Simulation summary

At the r2SCAN meta-GGA level, 3R-TaS2 [R3m] shows a reflectance difference between polarizations at 633 nm of 7 points.